DFT results

According to DFT (r2SCAN), ZrNbSn in P63/mmc, hexagonal has a volume of 20.5 Å³/atom. According to DD-r2SCANH with spin-orbit coupling, NaInTe2 in I4/mcm has an excess of the least direct gap over the band gap by DD-r2SCANH of 0.26 eV. According to DFT-PBE, Mn2Fe2Co5Sn in R-3m, rhombohedral has a density of 8.50 g/cm³, an energy above competing phases of 3 meV/atom, a cohesive energy of 4.65 eV/atom and a states at Fermi level of 0.19 per eV per atom. According to DFT (r2SCAN), Cs2PtAu2 in I4/mmm, tetragonal has a volume of 37.4 Å³/atom. According to DFT (r2SCAN), Li3Mn2SnAs in Imma, orthorhombic has an energy of formation of -0.44 eV/atom. At the DFT (r2SCAN) level, Nb4NiSi in P4/nbm, tetragonal (non-spin-polarized) shows a density of 7.95 g/cm³, a cohesive energy of 6.29 eV/atom and a states at Fermi level of 0.534 per eV per atom. At the r2SCAN+U level, Rb2MnCl5 in Cmcm, orthorhombic shows a volume of 30.6 Å³/atom. According to DFT (r2SCAN), Ni3Fe3Se5S3 in Cm, monoclinic has a net moment of 0.02 μB/atom. At the DFT (r2SCAN) level, Ni2MnSi in I4/mmm, tetragonal shows a net moment of 1.16 μB/atom. According to r2SCAN+U, Ni7O8 in P4332, cubic (remark: the magnetic order is undecided) has a largest atomic moment of 1.67 μB, a magnetisation of 0.00 T, a size of the spin polarisation at Fermi level of 100 % and a lead of parallel spins over the best other order of -40 meV per magnetic atom. At the hybrid DFT (HSE06) level, Cs2ThI3Cl3 in R3m, rhombohedral shows a calculated band gap of 4.46 eV. According to DFT (r2SCAN), CdVF6 in R-3, rhombohedral has an energy of formation of -2.90 eV/atom.